Simulation summary

At the r2SCAN level, an O atom (neighbours Ga at 1.87 Å (which has 4 O), Ga at 1.89 Å (4 O), Zn at 2.08 Å (4 O), Zn at 2.10 Å (4 O)) in amorphous GaZnO_x (Ga/Zn = 1/2) (defect-free, quenched sample 7) (remark: not checked against measurements; a learned potential made the glass) shows an O 1s binding energy shift in the initial-state approximation, relative to the O mean in the pristine film of 0.72 eV. At the r2SCAN level, an O atom (bonded to 1 Ga and 2 Zn; 2.64 Å from the defect) at an O vacancy (charge 0; the missing O was bonded to 2 Ga and 1 Zn; nearest metals Zn at 1.4 Å, Ga at 1.7 Å, Ga at 3.0 Å, Ga at 3.1 Å and Ga at 3.4 Å) in amorphous GaZnO_x (Ga/Zn = 1/1) (remark: not checked against measurements; a learned potential made the glass; with the core hole its sign may differ) shows an O 1s binding energy shift in the initial-state approximation, relative to the O mean in the pristine film of -0.49 eV and an initial-state O 1s core-level shift (CLS) from the same atom's binding energy in the pristine structure of -0.01 eV. At the r2SCAN level, an O atom (bonded to 3 In and 1 Zn; 2.79 Å from the defect) at interstitial H (charge +1; as a hydroxyl; nearest metals In at 2.6 Å, In at 2.7 Å, In at 2.8 Å, In at 2.9 Å and In at 3.1 Å) in amorphous In-Zn oxide (In:Zn = 5:1) (remark: not checked against measurements; a learned potential made the glass; without the cell's charged background, about 0.2 eV higher per unit of positive charge; with the core hole its sign may differ) shows an O 1s binding energy shift in the initial-state approximation, relative to the O mean in the pristine film of -0.22 eV and an initial-state O 1s core-level shift (CLS) from the same atom's binding energy in the pristine structure of -0.03 eV. At the r2SCAN level, an O atom (bonded to 2 In and 1 Zn; 2.64 Å from the defect) at interstitial H (charge -1; as H on metal; nearest metals In at 1.8 Å, In at 2.1 Å, Ga at 2.7 Å, Ga at 2.8 Å and In at 3.2 Å) in non-crystalline In–Ga–Zn oxide with [In]:[Ga]:[Zn] = 2:3:1 (remark: not checked against measurements; a learned potential made the glass; the structure isn't a minimum in HSE06; usually not the lowest form at this charge; includes a lasting rearrangement of the glass; without the cell's charged background, about 0.2 eV higher per unit of positive charge; with the core hole its sign may differ) shows an O 1s binding energy shift in the initial-state approximation, relative to the O mean in the pristine film of -0.35 eV and an initial-state O 1s core-level shift (CLS) from the same atom's binding energy in the pristine structure of -0.23 eV. At the r2SCAN level, an O atom (bonded to 3 Ga; 3.60 Å from the defect) at an O vacancy with one H 4.0 Å away (charge +1; as H on metal; the missing O was bonded to 3 Ga; the metals nearest to the vacant site are Ga at 1.7 Å, Ga at 2.1 Å, Ga at 2.4 Å, Ga at 3.0 Å and Ga at 3.4 Å) in amorphous GaZnO_x (Ga/Zn = 5/1) (remark: not checked against measurements; a learned potential made the glass; includes a lasting rearrangement of the glass; without the cell's charged background, about 0.2 eV higher per unit of positive charge; with the core hole its sign may differ) shows an O 1s binding energy shift in the initial-state approximation, relative to the O mean in the pristine film of -0.06 eV and an initial-state O 1s core-level shift (CLS) from the same atom's binding energy in the pristine structure of -0.33 eV. At the r2SCAN level, an O atom (bonded to 3 In; 2.89 Å from the defect) at an O vacancy (charge +2; the missing O was bonded to 2 In and 1 Ga; nearest metals Ga at 2.1 Å, In at 2.3 Å, In at 2.4 Å, In at 3.4 Å and In at 3.6 Å) in amorphous In-Ga oxide (In:Ga = 2:1) (remark: not checked against measurements; a learned potential made the glass; without the cell's charged background, about 0.2 eV higher per unit of positive charge; with the core hole its sign may differ) shows an O 1s binding energy shift in the initial-state approximation, relative to the O mean in the pristine film of -0.06 eV and an initial-state O 1s core-level shift (CLS) from the same atom's binding energy in the pristine structure of 0.02 eV. At the r2SCAN level, an O atom (bonded to 2 Ga and 2 Zn; 3.65 Å from the defect) at interstitial H (charge +1; as a hydroxyl; nearest metals Ga at 2.4 Å, Ga at 2.5 Å, Zn at 2.5 Å, Ga at 2.6 Å and Ga at 3.4 Å) in amorphous GaZnO_x (Ga/Zn = 2/1) (remark: not checked against measurements; a learned potential made the glass; includes a lasting rearrangement of the glass; without the cell's charged background, about 0.2 eV higher per unit of positive charge; with the core hole its sign may differ) shows an O 1s binding energy shift in the initial-state approximation, relative to the O mean in the pristine film of -0.06 eV and an initial-state O 1s core-level shift (CLS) from the same atom's binding energy in the pristine structure of -0.18 eV. At the r2SCAN level, an O atom (bonded to 1 In and 2 Ga; 2.71 Å from the defect) at an O vacancy holding one H (charge +1; as H on metal; the missing O was bonded to 2 Ga; nearest metals Ga at 1.8 Å, Ga at 2.0 Å, Ga at 2.7 Å, In at 3.3 Å and In at 3.6 Å) in amorphous InGaO_x (In/Ga = 1/2) (remark: not checked against measurements; a learned potential made the glass; without the cell's charged background, about 0.2 eV higher per unit of positive charge; with the core hole its sign may differ) shows an O 1s binding energy shift in the initial-state approximation, relative to the O mean in the pristine film of 0.23 eV and an initial-state O 1s core-level shift (CLS) from the same atom's binding energy in the pristine structure of 0.17 eV. At the r2SCAN level, an O atom (bonded to 1 In, 2 Ga and 1 Zn; 2.73 Å from the defect) at an O vacancy holding one H (charge +1; as H on metal; the missing O was bonded to 2 In, 1 Ga and 1 Zn; nearest metals Ga at 1.7 Å, In at 2.2 Å, In at 2.3 Å, Zn at 2.7 Å and Ga at 3.2 Å) in non-crystalline In–Ga–Zn oxide with [In]:[Ga]:[Zn] = 3:1:1 (remark: not checked against measurements; a learned potential made the glass; includes a lasting rearrangement of the glass; without the cell's charged background, about 0.2 eV higher per unit of positive charge; with the core hole its sign may differ) shows an O 1s binding energy shift in the initial-state approximation, relative to the O mean in the pristine film of 0.15 eV and an initial-state O 1s core-level shift (CLS) from the same atom's binding energy in the pristine structure of -0.06 eV. At the r2SCAN level, an O atom (bonded to 4 Zn; 3.11 Å from the defect) at an O vacancy (charge +2; the missing O was bonded to 2 In and 2 Zn; nearest metals Zn at 1.7 Å, In at 2.2 Å, In at 2.3 Å, Zn at 2.9 Å and Zn at 3.2 Å) in amorphous InZnO_x (In/Zn = 1/2) (remark: not checked against measurements; a learned potential made the glass; without the cell's charged background, about 0.2 eV higher per unit of positive charge; with the core hole its sign may differ) shows an O 1s binding energy shift in the initial-state approximation, relative to the O mean in the pristine film of -0.09 eV and an initial-state O 1s core-level shift (CLS) from the same atom's binding energy in the pristine structure of -0.46 eV. At the r2SCAN level, an O atom (bonded to 1 In, 1 Ga and 1 Zn; 3.24 Å from the defect) at interstitial H (charge -1; as a hydroxyl; nearest metals Zn at 2.6 Å, Zn at 2.7 Å, Zn at 2.9 Å, Ga at 3.0 Å and In at 3.2 Å) in amorphous In-Ga-Zn oxide (In:Ga:Zn = 1:3:6) (remark: not checked against measurements; a learned potential made the glass; it may ionize in a larger cell; metals trap two of the electrons, and in HSE06 such forms are almost never as stable as charge +1; without the cell's charged background, about 0.2 eV higher per unit of positive charge; with the core hole its sign may differ) shows an O 1s binding energy shift in the initial-state approximation, relative to the O mean in the pristine film of 0.11 eV and an initial-state O 1s core-level shift (CLS) from the same atom's binding energy in the pristine structure of 0.06 eV. According to r2SCAN, an O atom (bonded to 1 In and 2 Ga; 2.70 Å from the defect) at interstitial H (charge -1; as H on metal; nearest metals In at 1.8 Å, Zn at 2.5 Å, Ga at 2.9 Å, In at 3.1 Å and Ga at 3.1 Å) in amorphous InGaZnO4 generated with a cooling rate of 3 K/ps (remark: not checked against measurements; a learned potential made the glass; usually not the lowest form at this charge; includes a lasting rearrangement of the glass; without the cell's charged background, about 0.2 eV higher per unit of positive charge; with the core hole its sign may differ) has an O 1s binding energy shift in the initial-state approximation, relative to the O mean in the pristine film of -0.31 eV and an initial-state O 1s core-level shift (CLS) from the same atom's binding energy in the pristine structure of -0.59 eV.